Simulation summary

According to r²SCAN+SOC, Heusler SnTiRu$_{2}$ (Fm$\bar{3}$m, #225) (remark: The undoped crystal's own electrons and holes change the coefficient by 10 μV/K or more up to 10¹⁹ per cm³ at 300 K, up to 10¹⁹ at 600 K and up to 10²⁰ at 900 K, and the second set's often at heavier doping and lower temperature too. Those values hang on the gap, and on giving electrons and holes the same relaxation time. HSE06 gives these bands a gap of 0.66 eV) has a undoped conductivity over relaxation time (300 K) of 0.50 ×10¹⁸ per Ω m s, a undoped conductivity over relaxation time (600 K) of 4.6 ×10¹⁸ per Ω m s and a undoped conductivity over relaxation time (900 K) of 12 ×10¹⁸ per Ω m s. According to r²SCAN+SOC, antiperovskite AlHo$_{3}$C (remark: The undoped crystal's own electrons and holes change the coefficient by 10 μV/K or more up to 10²⁰ per cm³ at 300 K, up to 10²¹ at 600 K and up to 10²¹ at 900 K, and the second set's often at heavier doping and lower temperature too. Those values, of which some even have their sign reversed, hang on the overlap, and on giving electrons and holes the same relaxation time. r2SCAN can close a real gap. In the DFT code and without spin-orbit coupling, HSE06 gives these bands no gap) has a undoped conductivity over relaxation time (300 K) of 13 ×10¹⁸ per Ω m s, a undoped conductivity over relaxation time (600 K) of 18 ×10¹⁸ per Ω m s and a undoped conductivity over relaxation time (900 K) of 24 ×10¹⁸ per Ω m s. At the HSE06 hybrid DFT level, ordered Sb$_{2}$Se$_{0.75}$S$_{2.25}$ (P$\bar{1}$, #2) shows a undoped conductivity over relaxation time (900 K) of 0.00040 ×10¹⁸ per Ω m s. According to r²SCAN+SOC, CuInSeS (Cc) (remark: The undoped crystal's own electrons and holes change the coefficient by 10 μV/K or more up to 10¹⁸ per cm³ at 300 K, up to 10¹⁹ at 600 K and up to 10²⁰ at 900 K, and the second set's often at heavier doping and lower temperature too. Those values, of which some even have their sign reversed, hang on the gap, and on giving electrons and holes the same relaxation time. r2SCAN usually makes a gap too narrow. HSE06 gives these bands a gap of 1.00 eV) has a undoped conductivity over relaxation time (300 K) of 0.016 ×10¹⁸ per Ω m s, a undoped conductivity over relaxation time (600 K) of 0.42 ×10¹⁸ per Ω m s and a undoped conductivity over relaxation time (900 K) of 1.5 ×10¹⁸ per Ω m s. According to r²SCAN+SOC, In4SiS4 (Cc) (remark: The undoped crystal's own electrons and holes change the coefficient by 10 μV/K or more up to 10¹⁸ per cm³ at 900 K, and the second set's often at heavier doping and lower temperature too. Those values hang on the gap, and on giving electrons and holes the same relaxation time. r2SCAN usually makes a gap too narrow. HSE06 gives these bands a gap of 1.18 eV) has a undoped conductivity over relaxation time (best conducting, 600 K) of 0.0011 ×10¹⁸ per Ω m s, a undoped conductivity over relaxation time (best conducting, 900 K) of 0.044 ×10¹⁸ per Ω m s, a undoped conductivity over relaxation time (second, 600 K) of 0.00076 ×10¹⁸ per Ω m s, a undoped conductivity over relaxation time (second, 900 K) of 0.030 ×10¹⁸ per Ω m s, a undoped conductivity over relaxation time (third, 600 K) of 0.00032 ×10¹⁸ per Ω m s and a undoped conductivity over relaxation time (third, 900 K) of 0.013 ×10¹⁸ per Ω m s. According to r²SCAN+SOC, ordered Ge$_{0.4375}$Si$_{0.5625}$ (Pm, #6) (remark: The undoped crystal's own electrons and holes change the coefficient by 10 μV/K or more up to 10¹⁸ per cm³ at 600 K and up to 10¹⁹ at 900 K, and the second set's often at heavier doping and lower temperature too. Those values hang on the gap, and on giving electrons and holes the same relaxation time. r2SCAN usually makes a gap too narrow. HSE06 gives these bands a gap of 0.95 eV) has a undoped conductivity over relaxation time (300 K) of 1.1e-05 ×10¹⁸ per Ω m s, a undoped conductivity over relaxation time (600 K) of 0.016 ×10¹⁸ per Ω m s and a undoped conductivity over relaxation time (900 K) of 0.25 ×10¹⁸ per Ω m s. At the r²SCAN+SOC level, TaNiAs (Pnma) (remark: The undoped crystal's own electrons and holes change the coefficient by 10 μV/K or more up to 10²¹ per cm³ at 300 K, up to 10²¹ at 600 K and up to 10²¹ at 900 K, and the second set's often at heavier doping and lower temperature too. Those values hang on the overlap, and on giving electrons and holes the same relaxation time. r2SCAN can close a real gap. HSE06 gives these bands no gap) shows a undoped conductivity over relaxation time (a, 300 K) of 55 ×10¹⁸ per Ω m s, a undoped conductivity over relaxation time (a, 600 K) of 70 ×10¹⁸ per Ω m s, a undoped conductivity over relaxation time (a, 900 K) of 88 ×10¹⁸ per Ω m s, a undoped conductivity over relaxation time (b, 300 K) of 45 ×10¹⁸ per Ω m s, a undoped conductivity over relaxation time (b, 600 K) of 59 ×10¹⁸ per Ω m s and a undoped conductivity over relaxation time (b, 900 K) of 74 ×10¹⁸ per Ω m s. According to r²SCAN+SOC, CaGe3S4 (Cmcm) (remark: The undoped crystal's own electrons and holes change the coefficient by 10 μV/K or more up to 10¹⁸ per cm³ at 900 K, and the second set's often at heavier doping and lower temperature too. Those values hang on the gap, and on giving electrons and holes the same relaxation time. r2SCAN usually makes a gap too narrow. HSE06 gives these bands a gap of 1.10 eV) has a undoped conductivity over relaxation time (a, 600 K) of 0.00065 ×10¹⁸ per Ω m s, a undoped conductivity over relaxation time (a, 900 K) of 0.021 ×10¹⁸ per Ω m s, a undoped conductivity over relaxation time (b, 600 K) of 0.0013 ×10¹⁸ per Ω m s, a undoped conductivity over relaxation time (b, 900 K) of 0.035 ×10¹⁸ per Ω m s, a undoped conductivity over relaxation time (c, 600 K) of 0.0042 ×10¹⁸ per Ω m s and a undoped conductivity over relaxation time (c, 900 K) of 0.094 ×10¹⁸ per Ω m s. At the HSE06 hybrid DFT level, DyAsS (Pnma, #62) shows a undoped conductivity over relaxation time (a, 300 K) of 0.094 ×10¹⁸ per Ω m s, a undoped conductivity over relaxation time (a, 600 K) of 0.22 ×10¹⁸ per Ω m s, a undoped conductivity over relaxation time (a, 900 K) of 0.37 ×10¹⁸ per Ω m s, a undoped conductivity over relaxation time (b, 300 K) of 8.7 ×10¹⁸ per Ω m s, a undoped conductivity over relaxation time (b, 600 K) of 23 ×10¹⁸ per Ω m s and a undoped conductivity over relaxation time (b, 900 K) of 38 ×10¹⁸ per Ω m s. According to r²SCAN+SOC, BaRh2Si9 (C2/c) (remark: The undoped crystal's own electrons and holes change the coefficient by 10 μV/K or more up to 10¹⁹ per cm³ at 300 K, up to 10²⁰ at 600 K and up to 10²⁰ at 900 K, and the second set's often at heavier doping and lower temperature too. Those values hang on the gap, and on giving electrons and holes the same relaxation time. HSE06 gives these bands a gap of 0.33 eV) has a undoped conductivity over relaxation time (300 K) of 0.22 ×10¹⁸ per Ω m s, a undoped conductivity over relaxation time (600 K) of 2.2 ×10¹⁸ per Ω m s and a undoped conductivity over relaxation time (900 K) of 5.6 ×10¹⁸ per Ω m s. According to r²SCAN+SOC, high-pressure delta-vanadium pentoxide has a undoped conductivity over relaxation time (best conducting, 900 K) of 0.0011 ×10¹⁸ per Ω m s, a undoped conductivity over relaxation time (second, 900 K) of 0.00056 ×10¹⁸ per Ω m s and a undoped conductivity over relaxation time (third, 900 K) of 0.00016 ×10¹⁸ per Ω m s. At the r²SCAN+SOC level, AgGeSiP$_{3}$ (Cm, #8) (remark: The undoped crystal's own electrons and holes change the coefficient by 10 μV/K or more up to 10²⁰ per cm³ at 300 K, up to 10²⁰ at 600 K and up to 10²⁰ at 900 K, and the second set's often at heavier doping and lower temperature too. Those values, of which some even have their sign reversed, hang on the overlap, and on giving electrons and holes the same relaxation time. r2SCAN can close a real gap. HSE06 gives these bands a gap of 0.31 eV) shows a undoped conductivity over relaxation time (300 K) of 5.0 ×10¹⁸ per Ω m s, a undoped conductivity over relaxation time (600 K) of 9.6 ×10¹⁸ per Ω m s and a undoped conductivity over relaxation time (900 K) of 16 ×10¹⁸ per Ω m s.